## barium gold antimonide (BaAu<sub>4</sub>Sb<sub>4</sub>) (P4<sub>2</sub>/n, no. 86)
r2SCAN+rVV10 results
electron occupation of the 5p subshell per barium atom: 6.0
centroid of the occupied Ba 5p PDOS (E<sub>F</sub> = 0): -14.10 eV
electron occupation of the 5d subshell per gold atom: 9.7
centroid of the occupied Au 5d PDOS (E<sub>F</sub> = 0): -4.76 eV
electron occupation of the 5s subshell per antimony atom: 1.8
centroid of the occupied Sb 5s PDOS (E<sub>F</sub> = 0): -9.30 eV

## LaY2Cu4Ge4 (Immm)
r²SCAN results
electron occupation of the 5d subshell per lanthanum atom: 2.4
centroid of the occupied La 5d PDOS (E<sub>F</sub> = 0): -2.58 eV
electron occupation of the 4f subshell per lanthanum atom: 0.2
centroid of the occupied La 4f PDOS (E<sub>F</sub> = 0): -1.86 eV
electron occupation of the 4d subshell per yttrium atom: 2.2
centroid of the occupied Y 4d PDOS (E<sub>F</sub> = 0): -2.68 eV

## intermetallic PdZnInGa (I4mm, no. 107)
r²SCAN results
electron occupation of the 4d subshell per palladium atom: 9.4
centroid of the occupied Pd 4d PDOS (E<sub>F</sub> = 0): -3.53 eV
electron occupation of the 3d subshell per zinc atom: 10
centroid of the occupied Zn 3d PDOS (E<sub>F</sub> = 0): -7.74 eV
electron occupation of the 5s subshell per indium atom: 1.2
centroid of the occupied In 5s PDOS (E<sub>F</sub> = 0): -5.59 eV

## Ba<sub>2</sub>Fe<sub>2</sub>As<sub>4</sub>O<sub>11</sub> (I4/mcm, no. 140)
r2SCAN+U results
electron occupation of the 5p subshell per barium atom: 5.9
Ba 5p-band center vs. VBM (occupied states): -10.70 eV
electron occupation of the 3d subshell per iron atom: 5.7
Fe 3d-band center vs. VBM (occupied states): -5.36 eV
electron occupation of the 4s subshell per arsenic atom: 1.3
As 4s-band center vs. VBM (occupied states): -6.91 eV

## cerium cobalt silicide (Ce<sub>2</sub>CoSi<sub>3</sub>) (P6/mmm, no. 191)
r²SCAN results
electron occupation of the 5d subshell per cerium atom: 2.4
centroid of the occupied Ce 5d PDOS (E<sub>F</sub> = 0): -2.43 eV
electron occupation of the 4f subshell per cerium atom: 1.1
centroid of the occupied Ce 4f PDOS (E<sub>F</sub> = 0): -0.42 eV
electron occupation of the 3d subshell per cobalt atom: 8.0
centroid of the occupied Co 3d PDOS (E<sub>F</sub> = 0): -1.60 eV

## Ca2Cu3Zn4 (Fmmm)
r²SCAN results
electron occupation of the 3d subshell per copper atom: 9.8
centroid of the occupied Cu 3d PDOS (E<sub>F</sub> = 0): -3.24 eV
electron occupation of the 3d subshell per zinc atom: 10
centroid of the occupied Zn 3d PDOS (E<sub>F</sub> = 0): -7.55 eV

## Co9PrSi4 (#140)
r²SCAN results
electron occupation of the 5d subshell per praseodymium atom: 2.4
centroid of the occupied Pr 5d PDOS (E<sub>F</sub> = 0): -3.02 eV
electron occupation of the 3d subshell per cobalt atom: 7.9
centroid of the occupied Co 3d PDOS (E<sub>F</sub> = 0): -2.37 eV
electron occupation of the 3p subshell per silicon atom: 3.1
centroid of the occupied Si 3p PDOS (E<sub>F</sub> = 0): -4.32 eV

## intermetallic TiAg<sub>9</sub> (C2/m, no. 12)
r²SCAN results
electron occupation of the 3d subshell per titanium atom: 2.9
centroid of the occupied Ti 3d PDOS (E<sub>F</sub> = 0): -1.47 eV
electron occupation of the 4d subshell per silver atom: 9.8
centroid of the occupied Ag 4d PDOS (E<sub>F</sub> = 0): -4.88 eV

## Ni8As2P (C2/m)
r²SCAN results
electron occupation of the 3d subshell per nickel atom: 8.9
centroid of the occupied Ni 3d PDOS (E<sub>F</sub> = 0): -2.05 eV
electron occupation of the 4s subshell per arsenic atom: 1.6
centroid of the occupied As 4s PDOS (E<sub>F</sub> = 0): -12.94 eV
electron occupation of the 4p subshell per arsenic atom: 3.8
centroid of the occupied As 4p PDOS (E<sub>F</sub> = 0): -5.58 eV

## barium mercury antimonide (Ba<sub>2</sub>HgSb<sub>2</sub>) (Cmc2<sub>1</sub>, no. 36)
r2SCAN+rVV10 results
electron occupation of the 5p subshell per antimony atom: 4.7
Sb 5p-band center vs. VBM (occupied states): -1.49 eV

## Mg3Pd2Ga9 (Immm)
r²SCAN results
electron occupation of the 4d subshell per palladium atom: 9.3
centroid of the occupied Pd 4d PDOS (E<sub>F</sub> = 0): -3.90 eV
electron occupation of the 4s subshell per gallium atom: 1.1
centroid of the occupied Ga 4s PDOS (E<sub>F</sub> = 0): -6.90 eV
electron occupation of the 4p subshell per gallium atom: 2.4
centroid of the occupied Ga 4p PDOS (E<sub>F</sub> = 0): -3.88 eV

## PdC<sub>8</sub>O<sub>2</sub>N<sub>2</sub>H<sub>10</sub>I<sub>2</sub> (P-1, no. 2)
r2SCAN+rVV10 results
electron occupation of the 2p subshell per nitrogen atom: 3.0
N 2p-band center vs. VBM (occupied states): -6.58 eV
electron occupation of the 1s subshell per hydrogen atom: 0.7
H 1s-band center vs. VBM (occupied states): -6.59 eV
electron occupation of the 4d subshell per palladium atom: 9.0
Pd 4d-band center vs. VBM (occupied states): -2.08 eV

## lanthanum ruthenium silver carbide (La<sub>2</sub>RuAgC) (P4/mmm, no. 123)
r²SCAN results
electron occupation of the 4d subshell per silver atom: 9.8
centroid of the occupied Ag 4d PDOS (E<sub>F</sub> = 0): -4.95 eV
electron occupation of the 2p subshell per carbon atom: 3.2
centroid of the occupied C 2p PDOS (E<sub>F</sub> = 0): -2.95 eV

## magnesium platinum silicide (Mg<sub>3</sub>Pt<sub>2</sub>Si<sub>2</sub>) (Pbcm, no. 57)
r²SCAN results
electron occupation of the 5d subshell per platinum atom: 9.2
centroid of the occupied Pt 5d PDOS (E<sub>F</sub> = 0): -4.65 eV
electron occupation of the 3p subshell per silicon atom: 3.5
centroid of the occupied Si 3p PDOS (E<sub>F</sub> = 0): -3.96 eV

## calcium nickel palladium arsenide (Ca<sub>2</sub>NiPd<sub>4</sub>As<sub>3</sub>) (P-4m2, no. 115)
r²SCAN results
electron occupation of the 3d subshell per nickel atom: 8.9
centroid of the occupied Ni 3d PDOS (E<sub>F</sub> = 0): -1.63 eV
electron occupation of the 4d subshell per palladium atom: 9.3
centroid of the occupied Pd 4d PDOS (E<sub>F</sub> = 0): -3.58 eV
electron occupation of the 4s subshell per arsenic atom: 1.7
centroid of the occupied As 4s PDOS (E<sub>F</sub> = 0): -11.73 eV

## C<sub>6</sub>H<sub>10</sub>N<sub>18</sub>O<sub>2</sub> (P-1, no. 2)
r2SCAN+rVV10 results
electron occupation of the 2p subshell per nitrogen atom: 3.2
N 2p-band center vs. VBM (occupied states): -5.19 eV

## lead bismuth telluride (Pb<sub>4</sub>Bi<sub>2</sub>Te<sub>7</sub>) (R-3m, no. 166)
r2SCAN+rVV10 results
electron occupation of the 5s subshell per tellurium atom: 1.8
Te 5s-band center vs. VBM (occupied states): -10.76 eV
electron occupation of the 5p subshell per tellurium atom: 4.4
Te 5p-band center vs. VBM (occupied states): -2.18 eV

## La2YAl2 (Immm)
r²SCAN results
electron occupation of the 3p subshell per aluminum atom: 2.2
centroid of the occupied Al 3p PDOS (E<sub>F</sub> = 0): -1.55 eV

## intermetallic Ca<sub>6</sub>CuAg<sub>3</sub> (P2<sub>1</sub>/m, no. 11)
r²SCAN results
electron occupation of the 3d subshell per copper atom: 9.9
centroid of the occupied Cu 3d PDOS (E<sub>F</sub> = 0): -2.87 eV
electron occupation of the 4d subshell per silver atom: 9.9
centroid of the occupied Ag 4d PDOS (E<sub>F</sub> = 0): -5.18 eV

## ZrAs2O7 (P21/c)
r²SCAN results
electron occupation of the 2p subshell per oxygen atom: 4.9
O 2p-band center vs. VBM (occupied states): -2.03 eV

## double perovskite Ba<sub>2</sub>ScSbO<sub>6</sub>
r²SCAN results
electron occupation of the 5p subshell per antimony atom: 1.1
Sb 5p-band center vs. VBM (occupied states): -4.24 eV
electron occupation of the 2p subshell per oxygen atom: 5.2
O 2p-band center vs. VBM (occupied states): -1.79 eV

## BaAg<sub>2</sub>CuV<sub>2</sub>O<sub>8</sub> (P-1, no. 2)
r²SCAN results
electron occupation of the 3d subshell per vanadium atom: 3.0
V 3d-band center vs. VBM (occupied states): -4.01 eV
electron occupation of the 2p subshell per oxygen atom: 4.9
O 2p-band center vs. VBM (occupied states): -3.23 eV

## Y<sub>5</sub>AsS<sub>4</sub> (Immm, no. 71)
r²SCAN results
electron occupation of the 4d subshell per yttrium atom: 2.1
electron occupation of the 4s subshell per arsenic atom: 1.5
centroid of the occupied As 4s PDOS (E<sub>F</sub> = 0): -11.63 eV
electron occupation of the 4p subshell per arsenic atom: 3.9
centroid of the occupied As 4p PDOS (E<sub>F</sub> = 0): -3.45 eV
electron occupation of the 3p subshell per sulfur atom: 4.7

## intermetallic ZnGaSn<sub>2</sub> (R3m, no. 160)
r²SCAN results
electron occupation of the 5s subshell per tin atom: 1.6
centroid of the occupied Sn 5s PDOS (E<sub>F</sub> = 0): -6.96 eV
electron occupation of the 5p subshell per tin atom: 2.7
centroid of the occupied Sn 5p PDOS (E<sub>F</sub> = 0): -3.25 eV

## magnesium palladium arsenide (MgPd<sub>5</sub>As<sub>2</sub>) (C2/m, no. 12)
r²SCAN results
electron occupation of the 4d subshell per palladium atom: 9.3
centroid of the occupied Pd 4d PDOS (E<sub>F</sub> = 0): -3.06 eV
electron occupation of the 4s subshell per arsenic atom: 1.7
centroid of the occupied As 4s PDOS (E<sub>F</sub> = 0): -11.67 eV
electron occupation of the 4p subshell per arsenic atom: 3.5
centroid of the occupied As 4p PDOS (E<sub>F</sub> = 0): -4.60 eV

## Li<sub>2</sub>S<sub>2</sub>O<sub>7</sub> (Pnma, no. 62)
r²SCAN results
electron occupation of the 3p subshell per sulfur atom: 1.3
S 3p-band center vs. VBM (occupied states): -6.34 eV
electron occupation of the 2p subshell per oxygen atom: 4.9
O 2p-band center vs. VBM (occupied states): -2.94 eV

## palladium platinum antimonide (PdPtSb) (Pnma, no. 62)
r²SCAN results
electron occupation of the 4d subshell per palladium atom: 9.4
centroid of the occupied Pd 4d PDOS (E<sub>F</sub> = 0): -2.95 eV
electron occupation of the 5d subshell per platinum atom: 9.1
centroid of the occupied Pt 5d PDOS (E<sub>F</sub> = 0): -3.59 eV
electron occupation of the 5s subshell per antimony atom: 1.6
centroid of the occupied Sb 5s PDOS (E<sub>F</sub> = 0): -10.23 eV

## Ti3InGa2 (P4/mmm)
r²SCAN results
electron occupation of the 3d subshell per titanium atom: 3.0
centroid of the occupied Ti 3d PDOS (E<sub>F</sub> = 0): -1.43 eV
electron occupation of the 5s subshell per indium atom: 1.0
centroid of the occupied In 5s PDOS (E<sub>F</sub> = 0): -6.42 eV
electron occupation of the 5p subshell per indium atom: 2.4
centroid of the occupied In 5p PDOS (E<sub>F</sub> = 0): -3.28 eV

## bismuth cadmium fluoride (BiCdF<sub>6</sub>) (P-31c, no. 163)
r²SCAN results
electron occupation of the 6s subshell per bismuth atom: 1.5
Bi 6s-band center vs. VBM (occupied states): -8.23 eV
electron occupation of the 6p subshell per bismuth atom: 0.9
Bi 6p-band center vs. VBM (occupied states): -5.08 eV
electron occupation of the 4d subshell per cadmium atom: 9.9
Cd 4d-band center vs. VBM (occupied states): -6.45 eV

## yttrium rhodium iridium boride (Y<sub>2</sub>Rh<sub>3</sub>Ir<sub>2</sub>B<sub>4</sub>) (Fmmm, no. 69)
r²SCAN results
electron occupation of the 4d subshell per yttrium atom: 1.9
centroid of the occupied Y 4d PDOS (E<sub>F</sub> = 0): -3.27 eV
electron occupation of the 4d subshell per rhodium atom: 8.2
centroid of the occupied Rh 4d PDOS (E<sub>F</sub> = 0): -3.48 eV
electron occupation of the 5d subshell per iridium atom: 7.8
centroid of the occupied Ir 5d PDOS (E<sub>F</sub> = 0): -4.52 eV

## YCu6Zn6 (Immm)
r²SCAN results
electron occupation of the 4d subshell per yttrium atom: 2.7
centroid of the occupied Y 4d PDOS (E<sub>F</sub> = 0): -2.47 eV
electron occupation of the 3d subshell per copper atom: 9.8
centroid of the occupied Cu 3d PDOS (E<sub>F</sub> = 0): -3.28 eV
electron occupation of the 3d subshell per zinc atom: 10
centroid of the occupied Zn 3d PDOS (E<sub>F</sub> = 0): -7.56 eV

## nickel chromium telluride (Ni<sub>2</sub>CrTe<sub>3</sub>) (P2<sub>1</sub>/m, no. 11)
r2SCAN+rVV10 results
electron occupation of the 3d subshell per nickel atom: 8.9
centroid of the occupied Ni 3d PDOS (E<sub>F</sub> = 0): -2.14 eV
electron occupation of the 3d subshell per chromium atom: 5.0
centroid of the occupied Cr 3d PDOS (E<sub>F</sub> = 0): -2.14 eV
electron occupation of the 5s subshell per tellurium atom: 1.8
centroid of the occupied Te 5s PDOS (E<sub>F</sub> = 0): -11.67 eV